[harmonic transition-state theory on RPBE//rev-vdW-DF2] TiBr* -> Ti* + Br* on TiN(100) terminated by both N and Ti: log10 of the forward rate constant in s⁻¹ at 200 °C = 1.3, log10 of the forward rate constant in s⁻¹ at 300 °C = 3.4, log10 of the forward rate constant in s⁻¹ at 400 °C = 4.8, log10 of the site-normalized backward rate constant in s⁻¹ at unit coverages, 300 °C = 13.1
[harmonic transition-state theory on r2SCAN+rVV10//rev-vdW-DF2] bond-breaking step that turns adsorbed SiH3 into adsorbed SiH2 plus hydrogen adatom on Co/Si-terminated CoSi(100) (remark: the same calculation in rev-vdW-DF2 missed its lab check on barriers; the slab's lower magnetic state isn't used): log10 of the forward rate constant in s⁻¹ at 200 °C = 12.1, log10 of the forward rate constant in s⁻¹ at 300 °C = 12.3, log10 of the forward rate constant in s⁻¹ at 400 °C = 12.5, log10 of the site-normalized backward rate constant in s⁻¹ at unit coverages, 300 °C = 11.9
[harmonic transition-state theory on rev-vdW-DF2] reaction Ru(chd)(CO)3* + O* → Ru(CO)3* + cyclo[CH(O)CH2CH2CHCHCH]* on Ru(10-15), chd: 1,3-cyclohexadiene (remark: this method missed its lab check on barriers; the barrier may be far too high, as the path may not begin at the reactant's lowest pose; only an estimate, as no saddle converged): log10(kf/s⁻¹) at 200 °C, per site at unit coverages = -11.8, log10(kf/s⁻¹) at 300 °C, per site at unit coverages = -6.9, log10(kf/s⁻¹) at 400 °C, per site at unit coverages = -3.4, log10 of the site-normalized backward rate constant in s⁻¹ at unit coverages, 300 °C = -11.2
[harmonic transition-state theory on optB88-vdW//rev-vdW-DF2] CHCHO(ads) → C2H2(ads) + O(ads) on the Ir(111) surface (remark: the same calculation in rev-vdW-DF2 missed its lab check on barriers): log10 of the forward rate constant in s⁻¹ at 200 °C = -1.4, log10 of the forward rate constant in s⁻¹ at 300 °C = 1.1, log10 of the forward rate constant in s⁻¹ at 400 °C = 2.9, log10 of the site-normalized backward rate constant in s⁻¹ at unit coverages, 300 °C = 0.8
[harmonic transition-state theory on r2SCAN+rVV10//rev-vdW-DF2] CH4(ads) → CH3(ads) + H(ads) on the Ni(111) surface (remark: the same calculation in rev-vdW-DF2 missed its lab check on barriers): log10 of the forward rate constant in s⁻¹ at 200 °C = 3.4, log10 of the forward rate constant in s⁻¹ at 300 °C = 4.7, log10 of the forward rate constant in s⁻¹ at 400 °C = 5.6, log10 of the site-normalized backward rate constant in s⁻¹ at unit coverages, 300 °C = 4.6, log₁₀ of the surface reaction probability per collision from the gas phase at 300 °C = -6.5
[harmonic transition-state theory on RPBE//rev-vdW-DF2] reaction Rh(cod)(Cp)* → Rh(Cp)* + cod* on Rh(111) precovered with 5.7 NH per nm², 1.57 nm² cell, cod: 1,5-cyclooctadiene (remark: DFT didn't follow the whole path; may be too fast, as any rise to the separated fragments isn't counted; the reactant is unbound in this method, so this means little): log10 of the forward rate constant in s⁻¹ at 200 °C = -16.8, log10 of the forward rate constant in s⁻¹ at 300 °C = -11.5, log10 of the forward rate constant in s⁻¹ at 400 °C = -7.8
[harmonic transition-state theory on RPBE//rev-vdW-DF2] SiI2N(CH3)2* → N(CH3)2* + SiI2* on Si-terminated tetragonal MoSi2(112): log10 of the forward rate constant in s⁻¹ at 200 °C = 11.8, log10 of the forward rate constant in s⁻¹ at 300 °C = 12.0, log10 of the forward rate constant in s⁻¹ at 400 °C = 12.2
[harmonic transition-state theory on RPBE//rev-vdW-DF2] surface step NH3* + O* → NH2* + OH* on an Mo(110) slab carrying 8.0 preadsorbed O atoms per nm², supercell area of 1.12 nm²: log10(kf/s⁻¹) at 200 °C, per site at unit coverages = 1.6, log10(kf/s⁻¹) at 300 °C, per site at unit coverages = 3.5, log10(kf/s⁻¹) at 400 °C, per site at unit coverages = 4.8, log10 of the site-normalized backward rate constant in s⁻¹ at unit coverages, 300 °C = 7.8
[harmonic transition-state theory on rev-vdW-DF2] the reaction NbF* → Nb* + F* on Si-terminated NbSi2(10-12) (remark: this method missed its lab check on barriers; the saddle has no imaginary mode on a rigid slab; an earlier saddle may be higher): log10 of the forward rate constant in s⁻¹ at 200 °C = 3.1, log10 of the forward rate constant in s⁻¹ at 300 °C = 4.8, log10 of the forward rate constant in s⁻¹ at 400 °C = 6.0
[harmonic transition-state theory on optB88-vdW//rev-vdW-DF2] reaction Ta(N(CH3)2)2(NH)* → Ta(N(CH3)2)2N* + H* on N-terminated ε-TaN(10-11) (remark: the same calculation in rev-vdW-DF2 missed its lab check on barriers): log10 of the forward rate constant in s⁻¹ at 200 °C = 4.0, log10 of the forward rate constant in s⁻¹ at 300 °C = 5.6, log10 of the forward rate constant in s⁻¹ at 400 °C = 6.7, log10 of the site-normalized backward rate constant in s⁻¹ at unit coverages, 300 °C = -2.3
[harmonic transition-state theory on rev-vdW-DF2] reaction Al(CH3)2(Cp)* → Al(CH3)(Cp)* + CH3* on Al/Ir-terminated IrAl(110) (remark: this method missed its lab check on barriers; close to its periodic image, so may depend on the cell's size): log10 of the forward rate constant in s⁻¹ at 200 °C = 10.0, log10 of the forward rate constant in s⁻¹ at 300 °C = 10.5, log10 of the forward rate constant in s⁻¹ at 400 °C = 10.9, log10 of the site-normalized backward rate constant in s⁻¹ at unit coverages, 300 °C = 6.8, log₁₀ of the surface reaction probability per collision from the gas phase at 300 °C = 0.0
[harmonic transition-state theory on rev-vdW-DF2] the reaction CHNH2* → CNH2* + H* on Si-terminated TaSi2(10-12) (remark: this method missed its lab check on barriers; the surface itself rearranges): log10 of the forward rate constant in s⁻¹ at 200 °C = 5.2, log10 of the forward rate constant in s⁻¹ at 300 °C = 6.6, log10 of the forward rate constant in s⁻¹ at 400 °C = 7.6, log10 of the site-normalized backward rate constant in s⁻¹ at unit coverages, 300 °C = 5.4
[harmonic transition-state theory on r2SCAN+rVV10//rev-vdW-DF2] reaction TiBr* → Ti* + Br* on Si-terminated C54-TiSi2(111) (remark: the same calculation in rev-vdW-DF2 missed its lab check on barriers): log10 of the forward rate constant in s⁻¹ at 200 °C = 2.1, log10 of the forward rate constant in s⁻¹ at 300 °C = 3.9, log10 of the forward rate constant in s⁻¹ at 400 °C = 5.1, log10 of the site-normalized backward rate constant in s⁻¹ at unit coverages, 300 °C = 12.8
[harmonic transition-state theory on RPBE//rev-vdW-DF2] CH3CH2CH3(ads) → CH3CH2CH2(ads) + H(ads) on the Cu(111) surface (remark: the reactant is unbound in this method, so this means little): log10 of the forward rate constant in s⁻¹ at 200 °C = -5.7, log10 of the forward rate constant in s⁻¹ at 300 °C = -2.7, log10 of the forward rate constant in s⁻¹ at 400 °C = -0.5
[harmonic transition-state theory on r2SCAN+rVV10//rev-vdW-DF2] COH(ads) → CO(ads) + H(ads) on the W(110) surface (remark: the same calculation in rev-vdW-DF2 missed its lab check on barriers): log10 of the forward rate constant in s⁻¹ at 200 °C = 3.8, log10 of the forward rate constant in s⁻¹ at 300 °C = 5.4, log10 of the forward rate constant in s⁻¹ at 400 °C = 6.6, log10 of the site-normalized backward rate constant in s⁻¹ at unit coverages, 300 °C = -2.7
[harmonic transition-state theory on optB88-vdW//rev-vdW-DF2] Al(CH3)2ClF* -> Al(CH3)2F* + Cl* on γ-TiAl(110) with Al termination (remark: the same calculation in rev-vdW-DF2 missed its lab check on barriers): log10 of the forward rate constant in s⁻¹ at 200 °C = 7.0, log10 of the forward rate constant in s⁻¹ at 300 °C = 7.9, log10 of the forward rate constant in s⁻¹ at 400 °C = 8.6, log10 of the site-normalized backward rate constant in s⁻¹ at unit coverages, 300 °C = 11.4